DFT results

[r²SCAN] amorphous Ga-Zn oxide (Ga:Zn = 5:1), O atom (of a hydroxyl; neighbours Ga at 1.97 Å (which has 4 O), Ga at 2.22 Å (5 O), Zn at 2.22 Å (5 O); H at 0.972 Å; 0.97 Å from the defect) at interstitial H (charge -1; as a hydroxyl; nearest metals Ga at 2.2 Å, Zn at 2.5 Å, Ga at 2.5 Å, Ga at 2.7 Å and Ga at 3.1 Å) (remark: not checked against measurements; a learned potential made the glass; metals trap two of the electrons; includes a lasting rearrangement of the glass; without the cell's charged background, about 0.2 eV higher per unit of positive charge; with the core hole its sign may differ): O 1s binding energy shift in the initial-state approximation, relative to the O mean in the pristine film = -0.19 eV, O 1s binding energy shift in the initial-state approximation, relative to the same atom without the defect = -0.14 eV
[r²SCAN with half a core hole] amorphous indium gallium oxide with an atomic In:Ga ratio of 1:5, O atom (of a hydroxyl; neighbours Ga at 2.02 Å (which has 5 O), Ga at 2.15 Å (5 O), In at 2.32 Å (6 O); H at 0.991 Å; 0.99 Å from the defect) at interstitial H (charge +1; as a hydroxyl; nearest metals Ga at 2.5 Å, Ga at 2.6 Å, In at 2.8 Å, Ga at 2.8 Å and Ga at 2.8 Å), broadening of 1 eV, energy axis shifted so the ZnO peak matches experiment (remark: such values missed their lab check; a learned potential made the glass; includes a lasting rearrangement of the glass): O K-edge onset energy (σ = 0.25 Mb) = 533.67 eV, spectral centroid Ec of the oxygen K-edge absorption in the range 528 to 548 eV = 540.38 eV, O K-edge XANES peak energy (peak 1 of 2) = 536.4 eV, position of the 2nd of 2 oxygen K-edge absorption peaks = 541.2 eV
[rev-vdW-DF2] the reaction Ru(cymene)(tmm)* → Ru(tmm)* + cymene* on Ru(0001) precovered with 1.9 tmm per nm², 1.59 nm² cell, cymene: p-cymene, tmm: trimethylenemethane (remark: this method missed its lab check on clean surfaces' barriers; DFT didn't follow the whole path): intrinsic activation energy of the surface step, from the adsorbed reactant = 1.44 eV, saddle-point energy with respect to the gaseous reactant = 0.45 eV
[harmonic transition-state theory on RPBE//rev-vdW-DF2] step SiH3N(CH3)2* → N(CH3)2* + SiH3* on the (100) surface of CoSi, Co/Si-terminated, precovered with 0.6 iPr-dad per nm², 1.56 nm² cell, iPr-dad: 1,4-diisopropyl-1,4-diazabutadiene (remark: only an estimate, as no saddle converged; may be too fast, as any rise to the separated fragments isn't counted): log10 of the reactive sticking coefficient at 300 °C, neglecting site blocking by the layer = -7.1
[LAK on r²SCAN geometries] amorphous In-Zn oxide (In:Zn = 1:3), Zn atom (bonded to 4 O at 2.01 to 2.11 Å), defect-free, quenched sample 5 (remark: such values missed their lab check; a learned potential made the glass): C_Q (e²qQ/h) of ⁶⁷Zn = -11.6 MHz
[rev-vdW-DF2] the reaction CH3C* → CH3* + C* on Ni/Si-terminated NiSi(010) (axes b < a < c) (remark: the barrier may be too low, as DFT didn't follow the whole path): r‡(C–C), breaking bond = 2.28 Å, rigid-slab imaginary frequency at the first-order saddle point, given as a positive number = 171 cm-1, net Bader charge of the adsorbate at the transition state = -1.76 e, ZPVE correction to the forward barrier height = -0.07 eV
[PBEsol ΔSCF on r²SCAN+rVV10 geometries] clean hexagonal La2O3(0001), C atom (bonded to 3 H and O) of intact adsorbed MeOH, surface coverage 0.83 nm⁻² (remark: not checked against measurements; at best metastable, as a reacted form is lower; a little less sure, as it converged slowly): shift in carbon 1s binding energy from that of C bonded to 3 H and O in methanol vapor = -1.44 eV
[r²SCAN+rVV10] initially clean, unterminated 4H-SiC(11-20) after adsorbing 7.5 nm⁻² of H, simulation cell with a 1.07 nm² cross-section parallel to the surface: mean Bader charge before modification of surface C bonded to 1 H of the added atoms = -2.77 e, Q_Bader (mean, after modification) of surface C bonded to 1 added H = -2.20 e, average initial length of the C–Si back bonds left unbroken by the modification, for surface C atoms that bond to 1 added H = 1.796 Å, ⟨d(C–Si)⟩ of the intact back bonds after modification for surface C bonded to 1 of the added H atoms = 1.873 Å
[r²SCAN] amorphous indium zinc oxide with an atomic In:Zn ratio of 1:2, O atom (bonded to 3 In and 1 Zn; 3.49 Å from the defect) at an O vacancy holding one H (charge +1; as H on metal; the missing O was bonded to 2 In and 2 Zn; nearest metals Zn at 2.0 Å, In at 2.1 Å, Zn at 2.1 Å, In at 2.5 Å and Zn at 2.9 Å) (remark: such values missed their lab check; a learned potential made the glass; the sign means little, as η is near 1): C_Q(¹⁷O) = -2.54 MHz, quadrupolar asymmetry parameter ηQ = 0.97
[r²SCAN+rVV10] sodium-substituted zincblende Zn0.67Mg0.33O with a cation-site dopant fraction of 8.33% balanced by vacancies at 4.17% of the oxygen positions, no applied stress, one SQS realization with cell contents Zn28Mg16Na4O46: effective coordination number (ECN) of Zn = 3.8, average bond length of Zn = 1.958 Å, effective coordination number (ECN) of Mg = 4.0, average bond length of Mg = 1.961 Å, effective coordination number (ECN) of Na = 3.2, average bond length of Na = 2.175 Å
[r²SCAN+rVV10 on rescaled r²SCAN geometries] AlTiN2 in I4_1/amd, P bound to the Ti vacancy, P-N coordination number 3, one Al leaves its site to form the antisite Al_Ti (remark: not checked against measurements; the small cell strains the interstitial, raising its energy; the lone vacancy reconstructs, with one Al atom moved from its own site to a site of Ti): binding energy Eb between the vacancy and the P interstitial (zero-point vibrations omitted, positive if binding is favourable) = 3.67 eV, P–vacancy binding energy (relative to interstitial P, positive for attraction, with r2SCAN ZPE correction) = 3.69 eV
[HSE] diamond cubic Si in Fd-3m, interstitial Ru, net spin 1 μB at charge +1 and 2 μB at charge 0 (remark: such values missed their lab check): energy released on relaxing charge state +1 from the equilibrium geometry of charge state 0 to its own = 0.03 eV, Huang–Rhys factor S for relaxation in charge state +1 from the geometry of charge state 0 = 1.3, effective phonon frequency ħΩ for charge state +1 in the +1/0 configuration coordinate diagram = 22 meV, energy released on relaxing charge state 0 from the equilibrium geometry of charge state +1 to its own = 0.03 eV, Huang–Rhys factor S for relaxation in charge state 0 from the geometry of charge state +1 = 1.3, effective phonon frequency ħΩ for charge state 0 in the +1/0 configuration coordinate diagram = 22 meV